Simulation summary

The initial uptake of (2,4-dimethylpentadienyl)(ethylcyclopentadienyl)ruthenium with no inhibitor on pristine Ru(0001) against a methylated amorphous SiO2 model of SiOCH bearing 2.8 Si-CH3 and 1.4 OH groups per nm² (precursor at 10 Pa) was studied in transition-state theory on rev-vdW-DF2//r2SCAN+rVV10 (no better than guessing on published processes) (remark: this method missed its lab check on sticking probabilities; first steps on ideal surfaces, not a film's selectivity; one patch of a glass that a learned potential made; the limits are for a further step that takes 1 s or no time; the slab may have a lower form; this approach missed its lab check on selectivity; uptake on Ru(0001) may be too high; uptake on SiOCH may be too low), where its log10 uptake-rate ratio, Ru(0001) over SiOCH, at 150 °C (lower bound) equals 11.8 and its upper bound of log_10(r_Ru(0001)/r_SiOCH), r = uptake rate, at 150 °C equals 13.3.